We ran ωB97M-V/SMD//B3LYP-D4 on the third intermediate in the aqueous cleavage of the Si-O bond of SiF3-OSi(NH2)3 (a cluster model of silicon oxynitride) by acid hydrolysis with H3O⁺ (3 further explicit waters, etchant at 1 mol/L, associative path; at this point: adduct) and found that its Wiberg bond order (WBO) of the silicon–oxygen bond to the leaving group is 0.35, its IAO charge on the central Si atom is 2.03 e and its IAO charge q(O) of the leaving atom is -0.87 e. When the gas-phase ion-pair formation e⁻ + PMe2(OSiMe3) → PMe(OSiMe3)⁺ + CH3⁻ + e⁻ is calculated with B2GP-PLYP-D3(BJ)//ωB97X-D3(BJ) (remark: not checked against measurements), the thermochemical reaction threshold ΔE(0 K) is 9.82 eV. We ran transition-state theory with Eckart tunneling on r2SCAN-D4//ωB97X-D3(BJ) on the gas-phase abstraction Ru(cymene)(tmm) + OH → Ru(cyclo[C(CH(CH2)(CH3))CHCHC(CH3)CHCH])(tmm) + H2O (cymene: p-cymene, tmm: trimethylenemethane) (remark: not checked against measurements) and found that its log10 of the high-pressure-limit rate constant (cm³ molecule⁻¹ s⁻¹) at 100 °C is -10.4, its log10 of the high-pressure-limit rate constant (cm³ molecule⁻¹ s⁻¹) at 200 °C is -11.0, its log10 of the high-pressure-limit rate constant (cm³ molecule⁻¹ s⁻¹) at 300 °C is -11.4 and its log10 of the high-pressure-limit rate constant (cm³ molecule⁻¹ s⁻¹) at 400 °C is -11.7. When the etch step (*Si)2(*SiH)Si(NH2) + HF(g) + H2O(g) → (*Si)(*SiH)SiF(NH2) + *SiH + H2O(g) (HF breaking the Si-Si back bond, with H2O as the proton's relay) on (NH2 + H)/Si(100)-(2×1) (one pair on each dimer, every NH2 on the same side of the row) (1.18 nm² supercell) is calculated with r2SCAN+rVV10 (remark: this method missed its lab check on barriers), the E(TS) − E(adsorbed reactants) is 1.96 eV, the E(TS) − E(separated reactants) is 0.63 eV and the ΔE‡_rev (adsorbed products → TS) is 1.78 eV. We ran r2SCAN+rVV10 on atomic O on unsupported 1L WS2 (coverage of 0.72 nm⁻²) and found that its adsorbate charge state from Bader charge analysis (net charge, electron gain negative) is -1.24 e, its shift in the local vacuum level above the surface upon adsorption is 0.30 eV and its adsorbate spin magnetic moment from Hirshfeld partitioning (absolute value) is 0.00 μB. We ran optB88-vdW//r2SCAN+rVV10 on MoCl5 adsorbed on a full inhibitor layer of trimethoxy(phenyl)silane (bound by SiPh(OMe)3 + H* → SiC8H11O2* + CH4O; 2.1 per nm²) on amorphous SiO2 with 4.1 OH per nm² (1.45 nm² cell) (remark: not checked against measurements; one patch of a glass that a learned potential made; the slab has a lower form) and found that its adsorption energy for molecular (undissociated) adsorption, negative if favourable is -0.86 eV. When NiAl (nickel monoaluminide) [Pm-3m, No. 221] (pure shear stress on the (110) plane in the [001] direction) is calculated with DFT (r2SCAN) (remark: past the first instability in r2SCAN), the ΔV/V0 at shear strain γ = 21% is 3.2 %, the ΔV/V0 at shear strain γ = 24.5% is 4.1 %, the ΔV/V0 at shear strain γ = 28% is 5.0 % and the ΔV/V0 at shear strain γ = 31.5% is 6.0 %. When the reaction Co(iPr-dad)2(g) + 2 SiH3N(CH3)2(g) → CoSi2(s) + 2 HN(CH3)2(g) + 10/3 CH3CCH(g) + 2 CH3CN(g) + C2H4(g) + 19/3 H2(g) + N2(g) (iPr-dad: 1,4-diisopropyl-1,4-diazabutadiene) is calculated with r2SCAN+rVV10//rev-vdW-DF2 (remark: this method missed its lab check, putting depositions too far uphill), the ZPE-uncorrected reaction energy (electronic energies only) is 11.00 eV, the thermodynamic driving force as ΔG of reaction at 200 °C, each gas at 1 bar is 0.56 eV, the thermodynamic driving force as ΔG of reaction at 300 °C, each gas at 1 bar is -1.30 eV and the thermodynamic driving force as ΔG of reaction at 400 °C, each gas at 1 bar is -3.16 eV. We ran CCSD(T)//ωB97X-D3(BJ) on electron-impact ion-pair formation from gas-phase Ru(CO)(NH3) producing Ru(CO)⁻ and NH3⁺ (remark: not checked against measurements; spin-contaminated) and found that its thermochemical reaction threshold ΔE(0 K) is 10.07 eV. When H_i defect in amorphous In-Ga-Zn oxide, cation ratio In:Ga:Zn = 1:1:4 is calculated with DFT (r2SCAN) (remark: a learned potential made the glass; the activation energy is too high, to judge by measurements), the sample-to-sample σ of the long-range Em referenced to the deepest site, q = +1 is 0.11 eV. We ran DFT (r2SCAN) on Ag at the Σ13 (510) symmetric tilt grain boundary about [001] in fcc Cu (solute coverage of one atom per 0.98 nm²) (remark: only its sign was checked against measurements) and found that its Rice-Wang embrittlement energy per solute atom, signed negative for embrittlers and positive for cohesion enhancers, solute not redistributed after cleavage is 0.17 eV and its solute-induced change in work of separation, without solute migration to a more stable surface site is 0.03 J m-2. When a substrate-free HfO2 film with a thickness of 6 cation layers, cut parallel to the (010) plane of the polar Pca21 crystal (polar c axis, 1 × (3 O → 2 N) per 26 Å² cell on each surface) is calculated with r2SCAN+rVV10 (remark: not checked against measurements), the average Bader charge on the cations of cation plane 1, counting inwards from the surface (mean of the two sides) is 2.45 e, the average Bader charge on the cations of cation plane 2, counting inwards from the surface (mean of the two sides) is 2.56 e and the average Bader charge on the cations of cation plane 3, counting inwards from the surface (mean of the two sides) is 2.66 e. When the gas-phase reaction TiCl3(OiPr) → TiCl2(OiPr) + Cl is calculated with CCSD(T)//PBE0-D3(BJ), the BDE at 298 K is 391.2 kJ/mol. When F impurity diffusion in bulk bcc-Mo is calculated with DFT (r2SCAN) (remark: this method missed its lab check), the Qd, including any defect formation is 0.57 eV. We ran r2SCAN+rVV10 on the reaction [C5H9O2]* + Hf(NMe2)4 → NMe2* + [C5H9O2]Hf(NMe2)3* (Hf(NMe2)4 = tetrakis(dimethylamido)hafnium) at a full inhibitor layer of pivalic acid (bound by tBuCOOH → C5H9O2* + ½ H2; 3.8 per nm²) on clean Ru(0001) surface (1.57 nm² surface unit cell) and found that its reacting Hf-O distance at the transition state is 2.08 Å, its reacting Hf-N distance at the transition state is 3.07 Å and its reacting N-Ru distance at the transition state is 3.14 Å. When an H on metal at an O vacancy holding two H (charge 0) in non-crystalline In-Zn oxide of metal composition In:Zn = 1:1 is calculated with DFT (r2SCAN) (remark: such values missed their lab check, which had only other elements; a learned potential made the glass; some sites include a lasting rearrangement of the glass), the mean abs(C_Q) for ²H over 8 sites is 0.059 MHz, the magnitude of the ²H NQCC C_Q, lowest of 8 sites is 0.038 MHz, the maximum magnitude of the ²H quadrupolar coupling constant C_Q over 8 sites is 0.091 MHz and the variability (1 SD) in the magnitude of the ²H QCC (C_Q) across 8 sites is 0.016 MHz. When the initial uptake of methoxo(methyl)bis(methylcyclopentadienyl)hafnium after the inhibitor bis(dimethylamino)dimethylsilane (100 Pa; a layer with a one-molecule gap in each cell wherever it stays) on clean Cu(111) compared with amorphous SiO2 with an OH density of 4.1 nm⁻² (partial pressure of the precursor: 10 Pa) is calculated with transition-state theory on rev-vdW-DF2//r2SCAN+rVV10 (no better than guessing on published processes) (remark: this method missed its lab check on sticking probabilities; first steps on ideal surfaces, not a film's selectivity; one patch of a glass that a learned potential made; the limits are for a further step that takes 1 s or no time; the reference surface relaxed to a lower form; the slab has a lower form; this approach missed its lab check on selectivity; uptake on Cu(111) may be too high; uptake on SiO2 may be too high), the lower estimate of log10 of the relative uptake rate, Cu(111) vs. SiO2, at T = 150 °C is -3.3, the lower estimate of log10 of the relative uptake rate, Cu(111) vs. SiO2, at T = 250 °C is -2.6, the orders of magnitude by which uptake on Cu(111) is faster than on SiO2 at 150 °C, upper limit is 4.9 and the orders of magnitude by which uptake on Cu(111) is faster than on SiO2 at 250 °C, upper limit is 4.1. We ran LAK on r2SCAN geometries on an O atom (bonded to 4 In at 2.18 to 2.34 Å) in amorphous form of In2O3 (pristine structure from quench run 3) (remark: such values missed their lab check; a learned potential made the glass) and found that its C_Q (e²qQ/h) of ¹⁷O is 1.80 MHz. We ran ωB97M-V//PBE0-D3(BJ) on the gas-phase reaction Ge(iBu)Cl3 → GeCl3 + iBu and found that its BDE at 298 K is 321.2 kJ/mol, its Gibbs energy change on reaction at 298 K and 1 bar is 263 kJ/mol, its Gibbs energy change on reaction at 500 K and 1 bar is 222 kJ/mol and its Gibbs energy change on reaction at 700 K and 1 bar is 180 kJ/mol. When Si dangling bond (Ge, O, Si back bonds) near the interface in HfO2/SiO2/Si0.75Ge0.25(001) strained to match Si (0.6 Å into the Si0.75Ge0.25 from interface 1, the upper (001) face of Si0.75Ge0.25 against SiO2, total charge 0, reaction: Si-H + HF → Si-F + H2) is calculated with DFT (r2SCAN) (remark: one path at one site in one model; not checked against measurements), the ΔE‡ (forward) is 0.75 eV, the barrier height for the reverse reaction is 2.36 eV and the reaction energy is -1.62 eV. When a Zn atom (bonded to 3 O; to 4 O without the defect; 2.39 Å from the defect) at an O vacancy holding one H (charge +1; as H on metal; the missing O was bonded to 1 In, 1 Ga and 2 Zn; nearest metals Ga at 1.9 Å, Zn at 2.4 Å, Zn at 2.5 Å, In at 2.8 Å and Ga at 3.3 Å) in a-InGaZnO4 obtained at a quenching rate of 270 K ps⁻¹ is calculated with DFT (r2SCAN) (remark: not checked against measurements; a learned potential made the glass; without the cell's charged background, about 0.2 eV higher per unit of positive charge; with the core hole its sign may differ), the initial-state Zn 1s core-level shift (CLS) from the mean Zn binding energy in the defect-free film is 1.03 eV and the initial-state Zn 1s core-level binding energy shift relative to the same atom in the defect-free structure is 0.74 eV. When titanium on the hafnium site near the interface of a-HfO2 on a-SiO2 (site in the amorphous HfO2 film, 0.4 Å off interface 2, CN = 7 (O)) is calculated with TASK (remark: one site in one model; shallow levels aren't counted; includes a wider rearrangement of the stack), the most stable defect charge state with the Fermi energy at the amorphous HfO2 valence-band edge is 0.00 e and the q at EF = E_CBM of amorphous HfO2 is -4 e. When the formation of Al(CH3CH(CH2)CH3)* and acac* from Al(CH3CH(CH2)CH3)(acac)* on the Al/Rh-terminated (110) facet of RhAl (acac: acetylacetonate) is calculated with harmonic transition-state theory on rev-vdW-DF2 (remark: this method missed its lab check on barriers; no saddle was found on the path), the lg(k_fwd/s⁻¹) at 200 °C is 0.4, the lg(k_fwd/s⁻¹) at 300 °C is 2.9, the lg(k_fwd/s⁻¹) at 400 °C is 4.7 and the log10 of the reverse reaction rate per site in s⁻¹ at unit coverages and 300 °C is 9.4. We ran LAK with a full core hole on r2SCAN geometries on an O atom (neighbours Ga at 1.85 Å (which has 4 O), Zn at 1.94 Å (4 O), In at 2.06 Å (5 O)) in amorphous In-Ga-Zn oxide (In:Ga:Zn = 3:1:2) (defect-free, quenched sample 3, 1 eV broadening, energy scale calibrated to ZnO's measured peak) (remark: such values missed their lab check; a learned potential made the glass) and found that its O K-edge absorption threshold (taken at a cross-section of 0.25 Mb) is 532.08 eV, its O K-edge absorption centroid position in the 528–548 eV window is 538.49 eV, its photon energy of the 1st of 3 absorption maxima at the oxygen K edge is 534.1 eV, its E_peak (O K-edge XAS, 2nd of 3 peaks) is 536.6 eV and its energy of the 3rd of 3 peaks in the O K-edge XAS spectrum is 542.3 eV. We ran BEEF-vdW on rev-vdW-DF2 geometries on an ordered monolayer of the phosphonic acid C6H7O3P (R-PO(OH)2 → RPO3* + H2, R = phenyl) on bare TiN(100) surface (remark: this kind of calculation missed its lab check) and found that its grafting density giving the lowest per-molecule energy (of 3.2, 3.74 and 4.48) is 3.20 molecules/nm². When the reaction O-H* + MoO2Cl2 → O-MoO2Cl* + HCl at a full inhibitor layer of 1,3-diisopropylimidazol-2-ylidene (bound by IiPr → IiPr*; 0.9 per nm²) on amorphous Al2O3 with 7.2 OH per 100 Å² of surface (1.11 nm² surface unit cell) is calculated with ωB97M-V//r2SCAN+rVV10 (remark: not checked against measurements; one patch of a glass that a learned potential made; the slab has a lower form), the apparent barrier (transition state vs. separated reactants) is -0.88 eV, the ETS − EIS, with the adsorbed state as initial state (IS) is 0.86 eV, the energy change of reaction from isolated reactants to adsorbed products is -1.63 eV and the energy of the separated products relative to the separated reactants is -1.01 eV. We ran r2SCAN-D4//ωB97X-D3(BJ) on the gas-phase ion-pair formation e⁻ + TeMe(SMe) → TeMe⁺ + SMe⁻ + e⁻ (remark: not checked against measurements) and found that its thermochemical reaction threshold ΔE(0 K) is 8.70 eV. When the gas-phase reaction Ti(nBu)Cl3 → TiHCl3 + C4H8 (C4H8: 1-butene) is calculated with transition-state theory on r2SCAN-D4//PBE0-D3(BJ) (remark: not checked against measurements; the saddle lies below the separated products), the log10 k∞ (s⁻¹) at 200 °C is -1.7, the log10 k∞ (s⁻¹) at 300 °C is 0.9 and the log10 k∞ (s⁻¹) at 400 °C is 2.7. When an O atom (bonded to 1 In, 1 Ga and 2 Zn; to 1 Ga and 2 Zn without the defect; 3.09 Å from the defect) at an O vacancy holding one H (charge +1; as H on metal; the missing O was bonded to 1 In and 2 Zn; nearest metals Zn at 1.8 Å, In at 2.0 Å, Zn at 2.8 Å, Zn at 2.9 Å and Zn at 3.0 Å) in In-Ga-Zn oxide (amorphous, 1:1:2 metal atomic ratio) is calculated with HSE06 on r2SCAN geometries (remark: such values missed their lab check; a learned potential made the glass), the C_Q (e²qQ/h) of ¹⁷O is 2.99 MHz. When the gas-phase dissociation TaCl5(NMe3) → TaCl5 + NMe3 is calculated with ωB97M-V//ωB97X-D3(BJ) (remark: not checked against measurements), the ΔE_diss(0 K) is 1.12 eV. When a S adatom on Ni(111) is calculated with RPBE (remark: the same calculation in r2SCAN+rVV10 missed its lab check on barriers), the Ea for hopping along the fast-diffusion direction is 0.265 eV. When O-site N in amorphous Ga-Zn mixed oxide ([Ga]:[Zn] = 1:5) is calculated with hybrid DFT (HSE06) (remark: a learned potential made the glass; not checked against measurements, and a related check on crystals missed; a single hole may be bound too weakly), the standard deviation over sites of the effective correlation energy U is 0.52 eV.